Q: What does rev-vdW-DF2 give for matlockite-type BiOI?
A: The ΔE$_{f}$ is -1.05 eV per atom.

Q: What does r2SCAN give for K$_{3}$In$_{4}$Bi$_{4}$ in C2/m?
A: The room-temperature resistivity is 172.2 μΩ cm.

Task: estimate the r2SCAN result for Ca2Pd2Ge in Fdd2.
Answer: ΔE$_{f}$ -0.82 eV per atom

Task: estimate the r2SCAN result for Mo2O3 in C2/m.
Answer: mass density 7.30 g/cm^3, energy relative to the most stable decomposition products 126 meV/atom, cohesive energy per atom 5.73 eV per atom and DOS(E$_{F}$) 0.23 per eV per atom

Task: estimate the r²SCAN, from the Fermi surface result for rock-salt NbC in Fm-3m.
Answer: directionally averaged Drude plasma energy 7.71 eV

Q: What does r2SCAN give for ScFe6Ge4 in R-3m?
A: The ΔE$_{f}$ is -0.23 eV per atom.

Q: What does r2SCAN give for Hf$_{3}$ZrN$_{3}$ in I-43m (remark: the magnetic order is undecided)?
A: The site magnetic moment (max.) is 0.12 μ_B, the μ$_{0M}$ is 0.06 T and the magnitude of the spin polarisation P at the Fermi energy is 12 %.

Q: What does Boltzmann equation in r²SCAN give for MgGa$_{2}$SnN$_{4}$ in Pmn2$_{1}$ (temperature: 300)?
A: The r²SCAN-calculated mean κ$_{ph}$ at 300 K is 59.0 W/m-K, the minimum over directions of the lattice thermal conductivity κ$_{l}$ at 300 K from r2SCAN Boltzmann transport is 56.80 W/m-K, the r2SCAN Boltzmann-transport lattice thermal conductivity anisotropy (highest/lowest direction) at 300 K is 1.10, the r2SCAN BTE mode-averaged phonon linewidth normalized by frequency at 300 K is 0.42 % and the coherence fraction κ$_{C}$/(κ$_{P}$ + κ$_{C}$) at 300 K from r2SCAN BTE calculations is 0.21 %.

Q: What does r2SCAN give for the (102) surface of ScTcSn4 in I4/mcm?
A: The electron work function is 4.17 eV.

Task: estimate the perturbation theory (r²SCAN) result for Ag2CdSiS4 in I-42m.
Answer: ε$_{inf}$ specified in the AMSET settings 5.9

Q: What does r2SCAN give for Sm$_{2}$MnRhO$_{6}$ in P-1?
A: The K$_{0}$ is 196 GPa.

Task: estimate the HSE06 result for AgBiW$_{2}$O$_{8}$ in C2/m.
Answer: ΔE$_{f}$ -1.71 eV per atom

Q: What does r2SCAN give for Tm$_{4}$ZrN$_{5}$ in C2/m?
A: The mass density is 10.51 g/cm^3, the energy relative to the most stable decomposition products is -2 meV/atom and the DOS(E$_{F}$) is 0.13 per eV per atom.

Q: What does r²SCAN+rVV10 give for LiSnS$_{2}$ in R-3m?
A: The mass density is 4.12 g/cm^3, the energy relative to the most stable decomposition products is 86 meV/atom, the cohesive energy per atom is 3.66 eV per atom and the DOS(E$_{F}$) is 0.34 per eV per atom.

Q: What does r²SCAN, harmonic give for ThB$_{12}$ in Fm-3m (element: Th)?
A: The single-axis r.m.s. atomic displacement √⟨u²⟩ of Th at T = 298 K (r2SCAN meta-GGA) is 0.043 angstrom.

Q: What does r²SCAN+rVV10 give for a Zn$_{2}$GeSiP$_{4}$(211) slab in I-4?
A: The E$_{surf}$ is 1.18 J/m^2.